| crystal | symmetry | case | method | remark | result |
|---|---|---|---|---|---|
| La3Rh4Ge4 | Immm, #71 | structure optimized with r2SCAN, axes chosen so that c > b > a | HSE06 + Boltzmann transport with a constant relaxation time | the same calculation in r2SCAN missed its lab check on Hall coefficients for a constant mean free path; so anisotropic that a polycrystal's value can lie far from the mean | ordinary low-field Hall coefficient RH for B ∥ a at 295 K (negative for electrons) 14.0 ×10⁻¹⁰ m³/C; normal Hall coefficient at 295 K (low field along b, negative for n-type conduction) -1.73 ×10⁻¹⁰ m³/C; ordinary Hall resistivity per unit field ρH/B at 295 K for weak B along c (negative for electron-like conduction) -2.96 ×10⁻¹⁰ m³/C; ordinary Hall coefficient R0 in the weak-field limit at 295 K, averaged over directions (negative for electron-like carriers) 3.09 ×10⁻¹⁰ m³/C |
| VP2 | C2/m, #12 | r2SCAN-relaxed structure, b < c < a | LAK + Boltzmann transport with a constant relaxation time | the same calculation in r2SCAN missed its lab check on Hall coefficients for a constant mean free path; a component's sign depends on the scattering that is assumed | ordinary Hall coefficient R0 in the weak-field limit at 295 K, averaged over directions (negative for electron-like carriers) -62.0 ×10⁻¹⁰ m³/C |
| Co2PdTa4Se12 | C2/m, #12 | crystal structure from r2SCAN, cell edges b, a, c in order of increasing length | LAK + Boltzmann transport with a constant mean free path | the same calculation in r2SCAN missed its lab check; without dispersion, so weakly bound layers or chains may lie too far apart; its Fermi surface is small, so slight doping could change this greatly; may not be converged; so anisotropic that a polycrystal's value can lie far from the mean; numerically unsure, as it hardly conducts in one direction | ordinary Hall coefficient R0 in the weak-field limit at 295 K, averaged over directions (negative for electron-like carriers) -110 ×10⁻¹⁰ m³/C |